First-principles data

r2SCAN+rVV10 predicts that Al0.52B0.35P0.13O1.63 glass (remark: a learned potential made the glass) has a mean Born charge (Al) of 2.77 e, a mean Born charge (B) of 2.18 e, a mean Born charge (O) of -1.62 e and a mean Born charge (P) of 3.48 e.

r2SCAN+rVV10 predicts that Ta0.52Si0.33Nb0.15O2.335 glass (remark: a learned potential made the glass) has an electronic dielectric constant of 3.52 and a static dielectric constant of 12.3.

HSE06 gives interstitial Br in amorphous TiO2 (mean over sites) (remark: this method failed its lab check; a learned potential made the glass) a transition level above valence band (+1/0) of 3.20 eV, a transition level below conduction band (+1/0) of 1.04 eV, a transition level above valence band (0/-1) of 1.89 eV, a transition level below conduction band (0/-1) of 2.35 eV, a transition level above valence band (+1/-1) of 2.55 eV and a transition level below conduction band (+1/-1) of 1.70 eV.

r2SCAN gives amorphous La53Al34Ta13 oxide (remark: a learned potential made the glass) a static dielectric constant of 17.926.